{"compound": "Au3CuInBi", "space_group": "P3m1", "method": "DFT-LDA", "electronic DOS in a window of about ±0.2 eV centered on the Fermi energy [states/eV per atom]": 0.377}
{"compound": "cubic RuBiO3", "space_group": "Pm-3m, No. 221", "method": "r2SCAN+SOC", "electronic DOS in a window of about ±0.2 eV centered on the Fermi energy [states/eV per atom]": 0.643, "highest spin magnetic moment among all atomic sites [μB]": 0.930, "largest magnitude of the atomic orbital moment μL [μB]": 0.074}
{"compound": "rhombohedral Ga4BAs4Sb", "space_group": "R3m, No. 160", "method": "TM", "electronic DOS in a window of about ±0.2 eV centered on the Fermi energy [states/eV per atom]": 0.051}
{"compound": "orthorhombic Ir5W", "space_group": "Amm2, No. 38", "system": "biaxially strained by +2.4% in the (100) plane, cell otherwise fixed", "method": "r2SCAN meta-GGA", "electronic DOS in a window of about ±0.2 eV centered on the Fermi energy [states/eV per atom]": 0.808, "strain energy [meV/atom]": 40.64, "mean in-plane stress σ∥ (positive = tensile) [GPa]": 17.61}